Simulation summary

| Compound | System | Method | Remark | Isotropic hyperfine coupling constant of ¹⁷⁷Hf [MHz] | ¹⁷⁷Hf dipolar HFC A_dip (A∥ = A_iso + 2A_dip) [MHz] |
|---|---|---|---|---|---|
| monoclinic hafnium(IV) oxide | point defect N(O), charge +2, spin 1/2, on the O site with 3 Hf at a mean 2.08 Å, about C1 symmetry, nucleus: Hf with 6 O at 2.03 to 2.28 Å and 1 N at 2.14 Å, 2.14 Å from the atom with the most spin | HSE06 | the isotropic part lacks core polarization | -10.0 | 0.90 |